Computed values

LAK ΔSCF on r²SCAN geometries run on InGaZnO4 in the amorphous state, Zn atom (with a share of the trapped electrons; neighbours O at 1.94, 1.96 and 2.09 Å; nearest metal In at 2.66 Å; 1.96 Å from the defect) at an O vacancy (charge 0; the missing O was bonded to 1 In, 2 Ga and 1 Zn; nearest metals In at 1.6 Å, Zn at 2.0 Å, Ga at 2.3 Å, Ga at 2.5 Å and Ga at 2.8 Å) (remark: not checked against measurements; a learned potential made the glass) finished: zinc 2p core-level binding energy minus its mean value in the film without defects = -0.32 eV
LAK ΔSCF on r²SCAN geometries run on amorphous GaZnO_x (Ga/Zn = 2/1), Zn atom (neighbours O at 2.03, 2.06, 2.08, 2.11 and 2.26 Å; nearest metal Zn at 2.98 Å), defect-free quenched configuration #2 (remark: not checked against measurements; a learned potential made the glass) finished: zinc 2p core-level binding energy minus its mean value in the film without defects = -0.10 eV
r²SCAN ΔSCF on HSE06 geometries run on HfO2 on In3GaZn2O8 (both amorphous), Zn atom (bonded to 4 O at 1.93 to 2.02 Å; 7.0 Å into the amorphous In3GaZn2O8 from the interface) in a stack (remark: atoms' shifts narrowly missed their lab check; one small model of the interface) finished: zinc 2p binding energy minus its average over the interior of the amorphous In3GaZn2O8 layer = 0.03 eV
PBEsol ΔSCF on HSE06 geometries run on Al2O3 on InGaZn4O7 (both amorphous), Zn atom (bonded to 4 O at 1.89 to 2.07 Å and 1 Zn at 2.70 Å; 3.2 Å from the defect's centre; 4.4 Å into the amorphous InGaZn4O7 from the interface) at C on O's site with added H (charge +3; 1.8 Å into the amorphous InGaZn4O7 from the interface) in a stack (remark: atoms' shifts narrowly missed their lab check; one small model of the interface; includes a wider rearrangement of the stack; a lower structure may be missing) finished: ΔBE(Zn 2p) vs. the interior mean of defect-free amorphous InGaZn4O7 = 0.81 eV, initial-state contribution to the Zn 2p core-level shift relative to the mean line position inside defect-free amorphous InGaZn4O7 = 1.00 eV, final-state relaxation component of the zinc 2p photoemission shift from the average line inside the amorphous InGaZn4O7 before the defect is introduced = -0.19 eV